DFT results

Calculations on a (111)-oriented VMo2Si6 surface (C222, #21) with DFT (r2SCAN) yield a surface energy σ of 2.19 J m-2. Calculations on a (0001)-oriented Zr2Tl2N surface (P-3m1, #164) with DFT (r2SCAN) yield a surface energy σ of 0.47 J m-2. With DFT (r2SCAN), we obtain for the (10-1) surface of Bi4O5F2 (P21) a surface energy σ of 0.14 J m-2. With DFT (r2SCAN), we obtain for the (001) surface of Ta3Pt2 (I4/mmm) a surface energy σ of 2.04 J m-2.